| compound | system | method | remark | energy relative to the polar Pca21 film [meV per formula unit] |
|---|---|---|---|---|
| vacancy-compensated In-doped ZrO$_2$ in the antipolar Pbca structure, 6.25% In on cation sites, 1.56% V_O on O sites | film constrained in plane to the (111) net of the polar phase, biaxially strained by -2%, own lowest-energy orientation, alloy modeled by one Zr$_{30}$In$_2$O$_{63}$ SQS | DFT (PBEsol) | not checked against measurements | -12.2 |